ZnGa2GeAs4 [I-4] | r2SCAN+rVV10 | net moment: 0.0 μB/atom